First-principles data

| Compound | Symmetry | System | Method | Remark | Result | expt. |
|---|---|---|---|---|---|---|
| ordered Mo0.5W0.5V4 | P4/n | 2 + 2 superlattice | PBEsol | - | energy of formation -0.04 eV/atom | - |
| Ir2VTa | P4/mmm | 4 + 4 superlattice | vdW-DF-C09 | doubtful: it includes the strain energy of another functional's geometry | energy of formation -0.54 eV/atom | - |
| NiCoWMo | P4/nmm | 1 + 1 superlattice | PBEsol | - | shear modulus (Hill average) 123.5 GPa; Young's modulus (Hill average) 322.5 GPa; Poisson's ratio (Hill average) 0.306 | - |
| Zn4TeSSe2 | I-4 | 1 + 1 superlattice | HSE06 | - | density 5.083 g/cm³; mean distance to the nearest neighbour 2.435 Å; lattice constant a 5.746 Å; lattice constant c 11.46 Å; mean distance from S to its 4 nearest neighbours 2.382 Å; mean distance from Te to its 4 nearest neighbours 2.612 Å | - |
| Ti2ON | P4/mmm | - | SevenNet-0 (machine-learned potential) | - | energy of formation -2.08 eV/atom | - |
| InAlPt | P4/mmm | 2 + 2 superlattice | MS-B86bl | - | energy of formation -0.71 eV/atom | - |
| GaAlPtNiZr8 | P4 | 2 + 2 superlattice | r²SCAN | - | density 7.457 g/cm³; mean distance to the nearest neighbour 2.753 Å; lattice constant a 6.707 Å; lattice constant c 10.70 Å; mean distance from Ga to its 10 nearest neighbours 2.849 Å; mean distance from Al to its 10 nearest neighbours 2.865 Å | - |
| V5Ta | P-3m1 | - | LDA | - | density of states within about 0.4 eV of the Fermi level 1.607 states/eV per atom | - |
| Ga4TeSeS2 | P3m1 | 1 + 1 superlattice | PET-OMat-S+D3(BJ) (machine-learned potential) | - | energy of formation -0.53 eV/atom | - |
| AuAgKFrTe2 | P-3m1 | 2 + 2 superlattice | PBEsol | - | energy of formation -0.60 eV/atom | - |
| boron monoselenide | - | ultrathin sheet | rVV10 | - | ionization energy 5.73 eV | - |
| WAl5 | P6322 | - | rSCAN | - | volume 15.1 Å³/atom | - |
| RhPtCa2Si2 | P2_1/m | 2 + 2 superlattice | PET-OMat-S (machine-learned potential) | - | volume 20.1 Å³/atom | - |
| Zn2Ir2VTiMg2 | Pmn2_1 | 2 + 2 superlattice | PBEsol | - | volume 14.5 Å³/atom | - |
| Ir5In | P-3m1 | - | MS-PBEl | doubtful: it includes the strain energy of another functional's geometry | energy of formation 0.19 eV/atom | - |
| Rh2IrCoMo2Ta2 | Pmmm | 1 + 1 superlattice | r²SCAN | - | volume 14.7 Å³/atom | - |
| PbPdS | Pca2_1 | - | HSE06 | - | density of states within about 0.4 eV of the Fermi level 0.172 states/eV per atom | - |
| Ni2Pd2Si | Cmmm | 3 + 3 superlattice | r²SCAN | - | volume 13.4 Å³/atom | - |
| Er2SbSe | R-3m | - | HSE06 | - | volume 26.0 Å³/atom | - |
| B1 quicklime | - | - | PBEsol | - | energy of formation -3.07 eV/atom | formation enthalpy -635.09 kJ/mol |
| lanthanum lutetium oxide | P2/c | 2 + 2 superlattice | PBEsol | - | energy of formation -3.48 eV/atom | - |
| K2LuLaF8 | P4/mmm | 1 + 1 superlattice | SevenNet-l3i5 (machine-learned potential) | - | volume 16.3 Å³/atom | - |
| BiRu3Ti2Sb | R3m | 1 + 1 superlattice | BLYP | - | hole mass (harmonic mean over directions) 0.645 m_e | - |
| NiAu2Zn | P4/mmm | - | PBEsol | - | volume 14.3 Å³/atom | - |
| quaternary Heusler GaCoFeMn | F-43m | 1 + 1 superlattice | PBEsol | - | density of states within about 0.4 eV of the Fermi level 0.874 states/eV per atom; spin polarisation near the Fermi level 70.53 %; largest spin moment on one atom 2.384 μB | - |
| GaInCu2O4 | R-3m | 1 + 1 superlattice | RPA@r2SCAN | - | energy of formation -1.43 eV/atom | - |
| PbAt2 | - | ultrathin sheet | r2SCAN+rVV10+SOC | - | electron affinity 4.23 eV | - |
| Ti2Ta2Ru2Co3Ni3 | R3m | 1 + 1 superlattice | r²SCAN | - | computed band gap 0.00 eV | - |
| TiTa | P-3m1 | 2 + 2 superlattice | r²SCAN | - | volume 17.9 Å³/atom | - |
| B4 magnesium oxide | - | - | M06-SX | - | computed band gap 5.49 eV | MgO (Fm-3m): band gap 7.7 eV (approximate) |
| LaDyCo4B2C2 | Amm2 | 1 + 1 superlattice | PBEsol | not the ground state | net moment 0.47 μB/atom | - |
| CoNiPt2 | Pmmm | 3 + 3 superlattice | PET-OMat-S (machine-learned potential) | - | energy of formation -0.10 eV/atom | - |